With r²SCAN, we obtain for V_O–S complex near the a-Al$_{2}$O$_{3}$/a-In$_{3}$GaZn$_{2}$O$_{8}$ interface (at a depth of 0.4 Å in amorphous In$_{3}$GaZn$_{2}$O$_{8}$ from interface 1) (remark: one site in one model; a lower structure may be missing; the passivant doesn't stay bonded at the defect; includes a wider rearrangement of the stack; an unsure charge correction; its depth differs with its charge; not checked against measurements) a passivation reaction energy (negative if exothermic) exchanging atoms with orthorhombic S8 (Fermi level at mid-gap of amorphous In3GaZn2O8) of -1.09 eV and a passivation reaction energy (negative if exothermic) from H2S, releasing H2 (Fermi level at mid-gap of amorphous In3GaZn2O8) of -0.81 eV.

With r²SCAN, we obtain for V_O–S complex near the a-HfO$_{2}$/a-InGa$_{3}$Zn$_{2}$O$_{8}$ interface (at a depth of 0.2 Å in amorphous HfO$_{2}$ from interface 1) (remark: one site in one model; includes a wider rearrangement of the stack; a lower structure may be missing; the passivant doesn't stay bonded at the defect; an unsure charge correction; not checked against measurements) a passivation reaction energy (negative if exothermic) exchanging atoms with orthorhombic S8 (Fermi level at mid-gap of amorphous InGa3Zn2O8) of -2.87 eV and a passivation reaction energy (negative if exothermic) from H2S, releasing H2 (Fermi level at mid-gap of amorphous InGa3Zn2O8) of -2.59 eV.